a-SiO2 (4.1 OH/nm²), C atom (in a molecule with no bond to the surface; bonded to 3 H and C; one of 6 alike) of intact adsorbed SiH2(NHtBu)2, coverage 0.69 per nm²; r2SCAN+rVV10 (remark: one small patch, and a learned potential made the glass; the surface is metastable, as it has a lower form); bond length C-H 1.09 Å; bond length C-C 1.53 Å; height above the adsorbate-free surface's top heavy atom 2.0 Å